A C atom (bonded to H, N and C, and to Mo of the surface; one of 2 alike) of intact adsorbed imidazole on clean (110) surface of molybdenum (coverage 0.89 per nm²) was studied in r2SCAN ΔSCF on r2SCAN+rVV10 geometries (remark: not checked against measurements), where its core-level C 1s binding-energy shift (relative to C bonded to H, C and N in gaseous imidazole, a mean over 2 such atoms, after adding the adsorbate-free surface's work function) equals -1.76 eV, its initial-state part of the C 1s shift (relative to C bonded to H, C and N in gaseous imidazole, a mean over 2 such atoms, after adding the adsorbate-free surface's work function) equals 1.62 eV and its final-state (screening) part of the C 1s shift (relative to C bonded to H, C and N in gaseous imidazole, a mean over 2 such atoms, after adding the adsorbate-free surface's work function) equals -3.38 eV.
A C atom (in C8H10O2Ru; bonded to 2 H, C and Ru; one of 2 alike) of the adsorbed product of the step Ru(dmbd)(CO)3 → Ru(dmbd)(CO)2* + CO* (dmbd = 2,3-dimethylbutadiene) on clean (110) surface of tungsten (coverage 0.88 per nm²) was studied in r2SCAN ΔSCF on r2SCAN+rVV10 geometries (remark: not checked against measurements; the product may have lower forms; a charge-transfer final state, so the main line may lie higher), where its core-level C 1s binding-energy shift (relative to C bonded to 2 H, C and Ru in gaseous Ru(dmbd)(CO)3, after adding the adsorbate-free surface's work function) equals -1.22 eV.
Within PBEsol ΔSCF on r2SCAN+rVV10 geometries, a C atom (in a molecule with no bond to the surface; bonded to 3 H and O) of intact adsorbed Hf(MeCp)2Me(OMe) on silylated SiO$_{2}$ (α-cristobalite, (101) face) with 2.4 –OSi(CH₃)₃ and 2.4 residual OH per nm² (coverage 0.61 per nm²) (remark: not checked against measurements; one of several forms of this termination) is found to have a core-level C 1s binding-energy shift (relative to C bonded to 3 H and O in gaseous Hf(MeCp)2Me(OMe)) of -1.39 eV.
A C atom (bonded to 3 H and C) of intact adsorbed EtOH on bare, unpassivated (1$\bar{1}$02) surface of the α polymorph of Al$_{2}$O$_{3}$ (coverage 0.82 per nm²) was studied in r2SCAN ΔSCF on r2SCAN+rVV10 geometries (remark: not checked against measurements), where its C 1s core-level shift relative to C bonded to 3 H and C in gas-phase EtOH equals -0.17 eV, its initial-state part of the C 1s shift (relative to C bonded to 3 H and C in gaseous EtOH) equals 1.10 eV and its final-state (screening) part of the C 1s shift (relative to C bonded to 3 H and C in gaseous EtOH) equals -1.27 eV.
A C atom (bonded to 3 H and C; one of 2 alike) of intact adsorbed acetylacetone (enol) on pristine MgO (100) facet (coverage 0.71 per nm²) was studied in r2SCAN ΔSCF on r2SCAN+rVV10 geometries (remark: not checked against measurements; at best metastable, as a reacted form is lower), where its C 1s BE shift relative to the free Hacac molecule (C bonded to 3 H and C), 2-atom average equals -0.58 eV, its initial-state part of the C 1s shift (relative to C bonded to 3 H and C in gaseous Hacac, a mean over 2 such atoms) equals 0.38 eV and its final-state (screening) part of the C 1s shift (relative to C bonded to 3 H and C in gaseous Hacac, a mean over 2 such atoms) equals -0.96 eV.
A C atom (in C14H17Ru; bonded to H, 2 C and Ru; one of 8 alike) of the adsorbed product of the step Ru(EtCp)2 → C14H17Ru* + H* (Ru(EtCp)2 dissociates at a C-H bond of an ethyl's CH3) on (2×2)-O_fcc/Ir(111) at θ_O = 0.25 (coverage 0.98 per nm²) was studied in PBEsol ΔSCF on r2SCAN+rVV10 geometries (remark: not checked against measurements; the product may have lower forms; the hole is probably overscreened in this small cell; a charge-transfer final state, so the main line may lie higher), where its core-level C 1s binding-energy shift (relative to C bonded to H, 2 C and Ru in gaseous Ru(EtCp)2, the lower in binding energy of 2 such, after adding the adsorbate-free surface's work function) equals 0.13 eV.
A C atom (bonded to 3 H and C) of intact adsorbed EtOH on fluorinated monoclinic HfO$_{2}$(001) surface with 7.6 bridging F atoms per nm² (coverage 0.95 per nm²) was studied in HSE06 ΔSCF on r2SCAN+rVV10 geometries (remark: not checked against measurements; one of several forms of this termination; the surface is metastable, as it has a lower form), where its C 1s core-level shift relative to C bonded to 3 H and C in gas-phase EtOH equals 0.24 eV.
Within PBEsol ΔSCF on r2SCAN+rVV10 geometries, a C atom (bonded to 3 H and F) of intact adsorbed CH3F on pristine TiN (100) facet (coverage 0.86 per nm²) (remark: not checked against measurements; the hole is probably overscreened in this small cell) is found to have a C 1s CLS (reference: C bonded to 3 H and F in CH$_{3}$F gas, WF of the adsorbate-free surface added) of -2.76 eV.
A C atom (in a molecule with no bond to the surface; bonded to 2 H, N and C; one of 2 alike) of intact adsorbed trimethyl(pyrrolidino)silane on (0001) surface of ruthenium with every fcc hollow occupied by one hydrogen atom (coverage 0.99 per nm²) was studied in r2SCAN ΔSCF on r2SCAN+rVV10 geometries (remark: not checked against measurements; the hole is probably overscreened in this small cell), where its core-level C 1s binding-energy shift (relative to C bonded to 2 H, N and C in gaseous SiMe3(NC4H8), after adding the adsorbate-free surface's work function) equals -1.03 eV and its final-state (screening) part of the C 1s shift (relative to C bonded to 2 H, N and C in gaseous SiMe3(NC4H8), after adding the adsorbate-free surface's work function) equals -1.60 eV.
A C atom (bonded to H, 2 C and Ru; one of 6 alike) of intact adsorbed Ru(EtCp)2 on clean, distorted cubic TaN(100) surface (coverage 0.65 per nm²) was studied in PBEsol ΔSCF on r2SCAN+rVV10 geometries (remark: not checked against measurements; the thin slab distorts; the surface is metastable, as it has a lower form; a lower magnetic state wasn't used; partly dissociated, with a bond stretched by over 18%; the slab is probably too thin, so it may be 0.4 eV off; a bond of the surface opens; a charge-transfer final state, so the main line may lie higher), where its core-level C 1s binding-energy shift (relative to C bonded to H, 2 C and Ru in gaseous Ru(EtCp)2, a mean over 6 such atoms, after adding the adsorbate-free surface's work function) equals -1.85 eV.
A C atom (bonded to 3 H and N; C-N 1.47 Å; one of 2 alike) of intact adsorbed Sn(NMe2)4 on Si(100)-(2×1):F with F–Si–Si–F dimers (coverage 0.85 per nm²) was studied in r2SCAN ΔSCF on r2SCAN+rVV10 geometries (remark: not checked against measurements; at best metastable, as a reacted form is lower), where its C 1s CLS w.r.t. C coordinated to 3 H and 1 N in a free Sn(NMe2)4 molecule equals 0.73 eV, its initial-state term of the carbon 1s core-level shift (CLS), taking carbon bonded to 3 H and N in an isolated Sn[N(CH₃)₂]₄ molecule as zero equals 2.40 eV and its final-state (screening) part of the C 1s shift relative to C bonded to 3 H and N in gaseous Sn(NMe2)4 equals -1.67 eV.
A C atom (bonded to 3 H and Al; C-Al 1.98 Å) of intact adsorbed AlMe2(OiPr) on monoclinic ZrO$_{2}$($\bar{1}$11) hydroxylated to 4.5 bridged OH groups/nm² (coverage 0.75 per nm²) was studied in HSE06 ΔSCF on r2SCAN+rVV10 geometries (remark: not checked against measurements; a bond of the surface opens), where its core-level C 1s binding-energy shift (relative to C bonded to 3 H and Al in gaseous AlMe2(OiPr), 1.95 Å from its heavy neighbour) equals -1.71 eV.
Within PBEsol ΔSCF on r2SCAN+rVV10 geometries, a C atom (bonded to 3 H and C; 4.0 Å above the adsorbate-free surface's top heavy atom) of intact adsorbed iPrOH on pristine NiAl (110) facet (coverage 1.08 per nm²) (remark: not checked against measurements; the hole is probably overscreened in this small cell; a charge-transfer final state, so the main line may lie higher) is found to have a core-level C 1s binding-energy shift (relative to C bonded to 3 H and C in gaseous iPrOH, a mean over 2 such atoms, after adding the adsorbate-free surface's work function) of 0.07 eV.
A C atom (in C6H7; bonded to H and 2 C, and to Si of the surface) of reacted Pt(MeCp)Me3 (split into C2H6Pt (on Ni and Si), C6H7 (on Ni and Si) and CH3 (on Si)) on bare, unpassivated NiSi(010) (space group No. 62, Pnma setting, b shortest) (coverage 0.89 per nm²) was studied in r2SCAN ΔSCF on r2SCAN+rVV10 geometries (remark: not checked against measurements; the thin slab distorts; the surface is metastable, as it has a lower form; other products may be lower), where its core-level C 1s binding-energy shift (relative to C bonded to H, 2 C and Pt in gaseous Pt(MeCp)Me3, a mean over 2 such atoms, after adding the adsorbate-free surface's work function) equals -1.27 eV, its initial-state part of the C 1s shift (relative to C bonded to H, 2 C and Pt in gaseous Pt(MeCp)Me3, a mean over 2 such atoms, after adding the adsorbate-free surface's work function) equals 0.65 eV and its final-state (screening) part of the C 1s shift (relative to C bonded to H, 2 C and Pt in gaseous Pt(MeCp)Me3, a mean over 2 such atoms, after adding the adsorbate-free surface's work function) equals -1.92 eV.
Within HSE06 ΔSCF on r2SCAN+rVV10 geometries, a C atom (bonded to 2 H and 2 C; C-C 1.49 to 1.53 Å) of intact adsorbed Ru(EtCp)2 on clean β-Si$_{3}$N$_{4}$(0001) surface (coverage 0.67 per nm²) (remark: not checked against measurements; the surface is metastable, as it has a lower form; partly dissociated, with a bond stretched by over 18%) is found to have a core-level C 1s binding-energy shift (relative to C bonded to 2 H and 2 C in gaseous Ru(EtCp)2) of 0.37 eV.
Within PBEsol ΔSCF on r2SCAN+rVV10 geometries, a C atom (in CH3Al; bonded to 3 H and Al) of the adsorbed product of the step AlMe2* → AlMe* + Me* (earlier: AlMe3 monomer dissociates at its bond to Me) on clean wz-ZnO(10$\bar{1}$0) surface (coverage 0.75 per nm²) (remark: not checked against measurements; the product may have lower forms) is found to have a C 1s photoelectron binding-energy shift ΔE$_{b}$, taking C bonded to 3 H and Al in gaseous (CH3)3Al as zero of -0.62 eV.
Within PBEsol ΔSCF on r2SCAN+rVV10 geometries, a C atom (bonded to 3 H and N; one of 8 alike) of intact adsorbed Ti(NMe2)4 on pristine GaN (10$\bar{1}$0) facet (coverage 1.01 per nm²) (remark: not checked against measurements; partly dissociated, with a bond stretched by over 18%) is found to have a C 1s core-level shift referenced to C with 3 H neighbours and one N neighbour in Ti(NMe2)4 vapour, averaged over 8 such atoms of -0.24 eV.
A C atom (bonded to 3 H and S; one of 2 alike) of intact adsorbed Me2S2 on clean (111) surface of copper (coverage 1.14 per nm²) was studied in RPBE ΔSCF on r2SCAN+rVV10 geometries (remark: not checked against measurements; at best metastable, as a reacted form is lower), where its core-level C 1s binding-energy shift (relative to C bonded to 3 H and S in gaseous Me2S2, after adding the adsorbate-free surface's work function) equals -0.93 eV.
Within HSE06 ΔSCF on r2SCAN+rVV10 geometries, a C atom (bonded to 3 H and Al, and to Al of the surface; one of 2 alike) of intact adsorbed AlMe3 on AlN(0001), with three F for every four top Al atoms (coverage 1.00 per nm²) (remark: not checked against measurements; the slab has an unscreened polarization field; a bond of the surface opens) is found to have a C 1s photoelectron binding-energy shift ΔE$_{b}$, taking C bonded to 3 H and Al in gaseous (CH3)3Al as zero of 0.67 eV.
Within r2SCAN ΔSCF on r2SCAN+rVV10 geometries, a C atom (bonded to 3 H and N; 1.5 Å above the adsorbate-free surface's top heavy atom; one of 2 alike) of intact adsorbed Hf(NEtMe)4 on bare bixbyite In2O3(111) (coverage 0.56 per nm²) (remark: not checked against measurements) is found to have a carbon 1s core-electron binding-energy shift relative to C bonded to 3 H and N in gaseous Hf(NEtMe)4, averaged over 4 such atoms of 0.19 eV, an initial-state part of the C 1s shift relative to C bonded to 3 H and N in gaseous Hf(NEtMe)4, a mean over 4 such atoms of 1.32 eV and a ΔE$_{FS}$(C 1s) vs. ⟨C(3 H, N)⟩ over 4 atoms in Hf(NEtMe)4(g) of -1.13 eV.
A C atom (bonded to 1 C at 1.52 Å and 3 Si at 1.97 to 1.98 Å; 1.6 Å from the defect's centre; 5.9 Å into the 4H-SiC from the interface at the C face (000-1) of 4H-SiC) at a Si vacancy (charge +2; 6.4 Å into the 4H-SiC from the interface at the C face (000-1) of 4H-SiC) in a stack of SiO$_{2}$ on 4H-SiC(0001) and (000-1) was studied in PBEsol ΔSCF on HSE06 geometries (remark: atoms' shifts narrowly missed their lab check; one small model of the interface; atoms move off their sites), where its E$_{B}$(C 1s) − ⟨E$_{B}$⟩(C 1s inside defect-free 4H-SiC) equals 1.67 eV, its C 1s binding energy shift due to initial-state effects, relative to the line averaged over the 4H-SiC interior before the defect is introduced equals 1.87 eV and its screening contribution to the C 1s binding-energy shift, referenced to the average peak position inside the 4H-SiC without the defect equals -0.20 eV.
A C atom (bonded to 3 H and Si; one of 3 alike) of intact adsorbed SiMe3(NMe2) on pristine Cu$_{2}$O (111) facet (coverage 0.81 per nm²) was studied in PBEsol ΔSCF on r2SCAN+rVV10 geometries (remark: not checked against measurements; another termination may be more stable; the surface is metastable, as it has a lower form), where its ΔBE(C 1s) vs. C bonded to 3 H and 1 Si in Me3SiNMe2(g) equals -0.28 eV.
A complex of carbon at the boron position and beryllium at the boron position in c-BN (charge 0, atom: C with 4 N at 1.46 to 1.52 Å, part of the defect) was studied in r2SCAN ΔSCF (remark: such values missed their lab check), where its C 1s core-level shift with respect to C_N in the -1 charge state equals 8.92 eV, its initial-state C 1s binding-energy shift with respect to the C_N defect with charge -1 equals 9.16 eV and its C 1s XPS shift due to final-state effects (referenced to carbon substituting for nitrogen in the -1 charge state) equals -0.24 eV.
A C atom (in C4H10Ga; bonded to 2 H, C and Ga; one of 2 alike) of reacted GaEt3 (split into C4H10Ga (on Ge) and C2H5 (on Si)) on bare Si0.5Ge0.5(100), with buckled dimers (p(2×2)) (coverage 0.82 per nm²) was studied in r2SCAN ΔSCF on r2SCAN+rVV10 geometries (remark: not checked against measurements; one random arrangement of the alloy; other products may be lower), where its ΔBE(C 1s) relative to C bonded to 2 H, C and Ga in gaseous GaEt3 equals -0.70 eV, its initial-state C 1s shift relative to C bonded to 2 H, C and Ga in triethylgallium vapour equals 1.03 eV and its final-state (screening) part of the C 1s shift (relative to C bonded to 2 H, C and Ga in gaseous GaEt3) equals -1.73 eV.
A C atom (bonded to 3 H and O) of intact adsorbed MeOH on fluorinated anatase TiO2(101), with 5.2 terminal F and 5.2 bridging F per nm² (coverage 0.86 per nm²) was studied in HSE06 ΔSCF on r2SCAN+rVV10 geometries (remark: not checked against measurements), where its C 1s binding energy shift relative to C bonded to 3 H and O in gas-phase methanol equals 0.55 eV.
A C atom (in C4F3; bonded to 2 C, and to La of the surface) of reacted hexafluorobutadiene (split into 3 × F (on La) and C4F3 (on La and O)) on clean hexagonal La$_{2}$O$_{3}$(0001) (coverage 0.83 per nm²) was studied in HSE06 ΔSCF on r2SCAN+rVV10 geometries (remark: not checked against measurements; other products may be lower; a little less sure, as it converged slowly), where its C 1s CLS vs. gaseous C$_{4}$F$_{6}$ (C bonded to 2 C and F) equals -5.02 eV.
Within CCSD(T) with a fixed core hole on r2SCAN+rVV10 geometries, a C atom (bonded to 2 H, N and C) of gaseous ethyldimethylamine (NEtMe2) (isolated molecule) is found to have a C 1s binding energy shift relative to C bonded to 4 H in gas-phase CH$_{4}$ of 0.38 eV.
Within r2SCAN ΔSCF on r2SCAN+rVV10 geometries, a C atom (bonded to H and 2 O) of intact adsorbed HCOOH on β-phase Ga$_{2}$O$_{3}$ (010) facet with a hydroxyl layer of 5.8 terminally bound and 5.8 bridge-bonded OH per nm² (coverage 0.73 per nm²) (remark: not checked against measurements; partly dissociated, with a bond stretched by over 18%; at best metastable, as a reacted form is lower; less sure, as electrons probably drifted into a level that the hole pulls down) is found to have a C 1s core-level shift relative to C bonded to H and 2 O in gas-phase HCOOH of -1.40 eV and a final-state component of the C 1s core-level shift (CLS) vs. C bonded to H and 2 O in gas-phase HCOOH of -1.99 eV.
Within r2SCAN ΔSCF on r2SCAN+rVV10 geometries, a C atom (in C12H33HfN4; bonded to 2 H, N and C; one of 4 alike) of reacted Hf(NEtMe)4 (turned into C12H33HfN4 (with H from the slab, on Ga and O)) on amorphous InGaZnO4 with 6.9 OH per nm² (coverage 0.43 per nm²) (remark: not checked against measurements; one small patch, and a learned potential made the glass; the surface is metastable, as it has a lower form; other products may be lower) is found to have a C 1s core-level shift with respect to C bound to 2 H, N and C in gaseous TEMAH of -0.52 eV, a C 1s ΔBE (initial state) relative to C bonded to N, C and 2 H in gaseous tetrakis(ethylmethylamino)hafnium of 0.27 eV and a final-state relaxation contribution to the C 1s XPS shift relative to C bonded to 2 H, N and C in the gas-phase Hf(NEtMe)4 molecule of -0.79 eV.
A C atom (in C11H24HfN3; bonded to 3 H and N; one of 6 alike) of reacted HfCp(NMe2)3 (turned into C11H24HfN3 (with H from the slab, on O)) on OH/H-terminated Ge(100)-(2×1) (one of each per dimer, all OH on the same side of the dimer row) (coverage 0.78 per nm²) was studied in r2SCAN ΔSCF on r2SCAN+rVV10 geometries (remark: not checked against measurements; other products may be lower), where its ΔBE(C 1s) vs. C bonded to 3 H and 1 N in HfCp(NMe2)3(g) equals -0.68 eV, its initial-state component of the C 1s chemical shift with respect to C with one N and 3 H neighbours in cyclopentadienyl tris(dimethylamino)hafnium vapour equals 0.46 eV and its C 1s final-state shift with respect to C bonded to 3 H and N in the free HfCp(NMe2)3 molecule equals -1.14 eV.
Within HSE06 ΔSCF on r2SCAN+rVV10 geometries, a C atom (in C2H8N, which has no bond to the surface; bonded to 3 H and N; one of 2 alike) of reacted HNMe2 (turned into C2H8N (with H from the slab, with no bond to the surface)) on cubic (zinc-blende) ZnS(110) with a 1:1 H$_{2}$S:top-layer Zn ratio, one third of the H$_{2}$S split to SH + H (coverage 0.82 per nm²) (remark: not checked against measurements; the surface is metastable, as it has a lower form; other products may be lower) is found to have a core-level C 1s binding-energy shift relative to C bonded to 3 H and N in gaseous HNMe2 of 0.23 eV.
Sc on Si's site next to interstitial C in 4H-SiC (space group P63mc) (4H polytype, charge -1, on the Si site with 4 C at 1.88 to 1.89 Å and the C site with 4 Si at 1.89 Å, atom: C with 3 Si at 1.80 to 1.81 Å and 1 Sc at 2.14 Å, 2.1 Å from the defect) was studied in r2SCAN ΔSCF (remark: such values missed their lab check), where its C 1s binding energy shift with respect to the corresponding site in the pristine bulk equals -1.79 eV, its C 1s core-level binding energy shift relative to the average over C sites in the perfect crystal equals -1.81 eV, its initial-state component of the carbon 1s XPS chemical shift, referenced to the same crystallographic site in the defect-free host equals -1.73 eV and its core-hole screening component of the carbon 1s XPS chemical shift vs. the same crystallographic site in the defect-free crystal equals -0.06 eV.